Computed values

MgSn₂Sb₂ (No. 36) by r2SCAN+rVV10 -> calculated density 5.89 g/cc, energy relative to competing phases 140 meV atom⁻¹, cohesive energy per atom 2.90 eV per atom, N(E_F) 0.21 per eV per atom
V₄O₅ (No. 87) by r2SCAN -> site magnetic moment (max.) 1.70 μ_B
Sc₇Si₃ (No. 148) by r2SCAN -> calculated density 3.18 g/cc, energy relative to competing phases 34 meV atom⁻¹, cohesive energy per atom 4.83 eV per atom, N(E_F) 0.65 per eV per atom
InAlSe₂S (No. 169) by r2SCAN+rVV10 -> calculated E_g (direct) 2.47 eV